Computed values

An O atom (bonded to 1 In and 3 Zn; 2.63 Å from the defect) at an O vacancy holding two H (charge 0; as two H on metals; the missing O was bonded to 3 Ga; nearest metals Ga at 1.6 Å, Ga at 2.1 Å, Ga at 2.8 Å, Ga at 2.9 Å and Zn at 3.3 Å) in amorphous InGaZnO4 (cooled at 3 K/ps) was studied in r2SCAN meta-GGA (remark: not checked against measurements; a learned potential made the glass; includes a lasting rearrangement of the glass; with the core hole its sign may differ), where its O 1s binding energy shift without final-state effects, relative to the O average in the defect-free film equals -0.13 eV and its initial-state contribution to the O 1s binding energy shift, referenced to the same atom with no defect present equals -0.40 eV.